Calculated properties

According to LDA on rescaled PBEsol geometries, the (331) surface of TiN (Fm-3m) (unreconstructed, vicinal to Ti-ended (111), lowest-energy edge termination in PBEsol at midway chemical potentials, whose least coordinated atom is Ti with 3 neighbours, with 0.67 more N atoms per period than the crystal and its terraces would have) (remark: not checked against measurements) has an E$_{vac}$ − E$_F$ of 4.03 eV. Experiment gives TiN (Fm-3m) a work function of 4.6 eV.
At the DFT (PBEsol) level, a triangular 6-atom Ir island on the (111) surface of Ir (Fm-3m) (unreconstructed, one layer high on the crystal's own sites, 6×6 cell, bounded by B steps (triangular microfacets)) shows an E$_{vac}$ − E$_F$ of 5.21 eV.
According to r2SCAN meta-GGA, the (0001) surface plane of IrAl$_3$ (P6$_3$/mmc, #194) (Na$_3$As prototype, 15.5 Å thick slab, 1 × 1 surface cell, relaxed, planar cut between layers spaced 1.24 Å, both terminations Al) (remark: r2SCAN probably overstates the clean faces' magnetism; may depend on the slab's thickness) has an E$_{vac}$ − E$_F$ of 3.86 eV.